First-principles data

We ran ωB97X-D3(BJ) on the gas-phase reaction MoO2Br2 + SiH(OSiH3)3 → Mo(OSi(OSiH3)3)(OH)Br2 (second reactant: a molecular model of a hydride; surface modeled: silica) (remark: the new group bends back onto the metal, which a surface may not allow) and found that its Hirshfeld charge on the Mo in the product is 0.67 e and its Hirshfeld charge on the Si at the reaction site in the product is 0.60 e.